compound & system & method & remark & magnitude of the difference between its faces' vacuum levels [eV] \\
\hline
c-HfO$_{2}$ (110) slab in vacuum (Fm-3m, 8 cation layers) & 2 H$_{2}$O adsorbed on each surface per 36 Å² cell & r²SCAN+rVV10 & not checked against measurements; the film left that phase as it relaxed, and what it became depends on the search; sensitive to the arrangement of H & 0.01 \\
Pca2_1 ZrO$_{2}$ (110) slab in vacuum (8 cation layers) & polar axis: c, surface substitution: O by NH, 1 per face, cell area: 37 Å² & PBEsol on r²SCAN+rVV10 geometries & not checked against measurements; sensitive to the arrangement of H & 0.01 \\